DFT results

bond scission of adsorbed Mo(CH2CHCHCH2)2 that gives Mo(CH2CHCHCH2)(CH2CHCCH2)* and H* on molybdenum (110) by harmonic transition-state theory on r²SCAN+rVV10//rev-vdW-DF2 (remark: the same calculation in rev-vdW-DF2 missed its lab check on barriers) -> log10 k_f(200 °C) in s⁻¹ 7.7, log10 k_f(300 °C) in s⁻¹ 8.7, log10 k_f(400 °C) in s⁻¹ 9.4, log10 of the backward rate constant in site⁻¹ s⁻¹ at 300 °C and unit coverages 4.6
OH_ads → H_ads + O_ads on the (100) surface of rhodium by harmonic transition-state theory on rev-vdW-DF2 (remark: this method missed its lab check on barriers) -> log10 k_f(200 °C) in s⁻¹ 5.6, log10 k_f(300 °C) in s⁻¹ 6.9, log10 k_f(400 °C) in s⁻¹ 7.8, log10 of the backward rate constant in site⁻¹ s⁻¹ at 300 °C and unit coverages 5.7